First-principles data

[LAK on r2SCAN geometries] amorphous InGaZnO4 of low density (5.24 g/cm³), Ga atom (bonded to 4 O at 1.81 to 1.86 Å), defect-free, quenched sample 5 (remark: such values missed their lab check; a learned potential made the glass): ⁷¹Ga C_Q = -14.5 MHz